With r2SCAN, we obtain for ordered Hf2.75Ti0.25N4 (Pm) (remark: doubtful: the cell and its end members may not have kept one structure) an energy of mixing from Hf3N4 and Ti3N4 in the Pnma structure of 3.413 meV/atom.